Computed values

CoInGaO4 (Imma) | r2SCAN+U (remark: without LO-TO splitting) | maximum zone-center phonon frequency (no LO-TO splitting) 687 1/cm
Ca3MgTe4 (P4/mmm) | r2SCAN+rVV10 (remark: without LO-TO splitting) | maximum zone-center phonon frequency (no LO-TO splitting) 197 1/cm